DFT results

| Formula | Case | Method | Remark | Result |
|---|---|---|---|---|
| crystalline W3HfN4 gate electrode on amorphous Al2O3, interfacial oxygen 4.5 nm⁻² | - | r2SCAN with HSE06 band edges | a learned potential made the glass; doubtful | hole barrier 3.415 eV |
| Pm-3m YPd3(100) deposited on I4/mmm TaNi2(112) | - | r2SCAN+rVV10 | - | work of separation 4.37 J/m²; shortest distance across 2.49 Å; contact potential 1.37 eV |
| β-Al0.25In0.25Ga1.5O3/β-Ga2O3 interface, strained to β-Ga2O3 (−201) | - | a dielectric-dependent hybrid + spin-orbit coupling | - | electron barrier from the first layer into the second -0.099 eV; calculated first layer's gap 5.051 eV; calculated second layer's gap 5.050 eV |
| Pm-3m LaAlO3(110) on Pm-3m RbHgF3(110) | - | r2SCAN+rVV10 | - | work of separation 1.84 J/m²; shortest distance across 1.85 Å; interface dipole 1.18 eV |
| AgMg(110)/W2C(101) | - | r2SCAN+rVV10 | - | work of separation 2.63 J/m²; work of adhesion (at most twice the metal's surface energy) 2.18 J/m²; contact angle 0 degrees; spacing 2.07 Å |
| NiAl(110) on VC(001) (rock salt structure) | - | r2SCAN+rVV10 | - | work of separation 2.14 J/m²; work of adhesion (at most twice the metal's surface energy) 2.14 J/m²; contact angle 86 degrees; spacing 1.85 Å |
| I4/mmm Pa(101) deposited on C2/m As2Te3(100) | - | r2SCAN+rVV10 | - | shortest distance across 2.79 Å; interface dipole -0.77 eV |
| Pnma Ca2Ge(001) deposited on I4/mmm Nd2O2Te(101) | - | r2SCAN+rVV10 | - | work of separation 0.98 J/m²; shortest distance across 2.21 Å; interface dipole 1.45 eV |
| Pnma MoO3(100) deposited on F-43m YPtSb(110) | - | r2SCAN+rVV10 | - | work of separation 1.29 J/m²; shortest distance across 2.03 Å; interface dipole 2.62 eV |
| CaTi0.25Sn0.75O3/KNbO3 interface, strained to NaTaO3 (001) | - | a dielectric-dependent hybrid + spin-orbit coupling | - | hole barrier from the first layer into the second -0.455 eV; calculated first layer's gap 5.619 eV; calculated second layer's gap 2.997 eV |
| Ti on amorphous Al2O3 | - | DFT-r2SCAN | a learned potential made the glass | work function of the parted electrode 3.601 eV; unrelaxed work of separation 3.920 J/m² |
| Pm-3m Sc3InN(110) deposited on Fddd Sc2S3(001) | - | r2SCAN+rVV10 | - | shortest distance across 2.43 Å; interface dipole -1.44 eV |
| F-43m CuBr(110) on P-4m2 InGaP2(100) [zincblende (110)] | - | DFT-HSE06 | not checked against measurements | valence offset (film less substrate) -0.09 eV; conduction offset (film less substrate) 0.29 eV |
| P6/mmm HfB2(10-11) on P2/c ScNbO4(010) | - | r2SCAN+rVV10 | - | shortest distance across 1.45 Å; interface dipole 0.44 eV |
| AuAl2(111)/1L WSSe (S side down) | - | r2SCAN+rVV10 with HSE06 band edges | this method failed a lab check: a barrier's change between two contacts, against spectra | electron barrier 0.447 eV; hole barrier 1.483 eV |
| H interstitial at the C49-TiSi2(021)/Si(110) interface | 1.19×10¹⁴ per cm² | DFT-r2SCAN | the contact is strongly strained; an idealized interface; this method failed its lab check | segregation energy (from the interior of Si) -1.72 eV; segregation energy (from the interior of C49-TiSi2) -1.04 eV; partition energy (inside C49-TiSi2 less inside Si) -0.68 eV |
| P4_2/nmc HfO2(001) with an I-42m Ag2ZnSnS4(001) overlayer | - | r2SCAN+rVV10 with HSE06 band edges | - | valence offset (film less substrate) 3.60 eV; conduction offset (film less substrate) -1.38 eV |
| Sn(100)/ZrN(001) | - | r2SCAN+rVV10 | - | work of separation 1.60 J/m²; work of adhesion (at most twice the metal's surface energy) 1.19 J/m²; contact angle 0 degrees; spacing 2.75 Å |
| I-42d MgSiAs2(101) with a F-43m GaAs(110) overlayer | - | r2SCAN+rVV10 with HSE06 band edges | - | valence offset (film less substrate) 0.06 eV; conduction offset (film less substrate) -0.39 eV |
| Ag(001)/Hf-terminated HfB2(0001) | - | r2SCAN+rVV10 | - | work of separation 3.39 J/m²; work of adhesion (at most twice the metal's surface energy) 2.59 J/m²; contact angle 0 degrees; spacing 2.41 Å |
| P6_3/mmc Hf(10-10) deposited on C2/c Y2SiO5(20-1) | - | r2SCAN+rVV10 | - | shortest distance across 2.06 Å; interface dipole 1.41 eV |
| I4_1/amd YSi2(001)/F-43m InSb(110) interface | - | r2SCAN+rVV10 with HSE06 band edges | this method failed a lab check: a barrier's change between two metals on one substrate | electron barrier -0.29 eV; hole barrier 0.38 eV |
| Al0.5625Ga0.4375As0.75P0.25/In0.1875Al0.125Ga0.6875P on GaAs(110) | - | HSE06 + spin-orbit coupling | - | electron barrier from the first layer into the second 0.034 eV; hole barrier from the first layer into the second 0.055 eV; calculated first layer's gap 1.964 eV; calculated second layer's gap 2.052 eV |
| β-Al0.5Ga1.5O3/β-Al0.75In0.25GaO3 on β-Al0.75In0.25GaO3(−201) | - | a dielectric-dependent hybrid + spin-orbit coupling | this method failed a lab check: barrier for holes | hole barrier from the first layer into the second -0.072 eV |
| P-3m1 Pr2O2S(01-11) deposited on Cmcm BaZnOS(010) | - | r2SCAN+rVV10 | - | work of separation 0.59 J/m²; shortest distance across 2.89 Å; interface dipole -0.43 eV |
| Fd-3m La2Hf2O7(110) with a F-43m GaP(110) overlayer | - | r2SCAN+rVV10 with HSE06 band edges | - | valence offset (film less substrate) 2.62 eV; conduction offset (film less substrate) -1.07 eV |
| P4_12_12 TeO2(110) deposited on P6_3mc ZnS(0001)A [4H polytype] | - | r2SCAN+rVV10 | - | work of separation 1.01 J/m²; shortest distance across 1.88 Å |
| amorphous SiO2/largely crystalline HfO2 with an oxide layer of Tm | - | DFT-r2SCAN | a learned potential made the glass | threshold shift -0.266 V; added thickness 2.540 Å; energy per cation from its crystalline oxide 0.171 eV |
| Fm-3m MgO(100) on Fm-3m TiN(100) | - | r2SCAN+rVV10 | this method missed its lab check | static permittivity of the film's bulk crystal along the normal 9.38; electronic permittivity of the film's bulk crystal along the normal 3.01 |
| Zr3Mg gate electrode on amorphous Al2O3 | - | DFT-r2SCAN | a learned potential made the glass; this method failed a lab check: effective work function on HfO₂ | effective work function 3.484 eV |
| Fm-3m Co2MnSn(110) deposited on Imma Zn2SnO4(010) [spinel (110)] | - | r2SCAN+rVV10 | - | shortest distance across 1.94 Å; interface dipole -0.08 eV |
| ZrSiS/1L Sb2Te3 | - | r2SCAN+rVV10 with HSE06 band edges | this method failed a lab check: a barrier's change between two contacts, against spectra | electron barrier 0.189 eV; hole barrier 0.545 eV |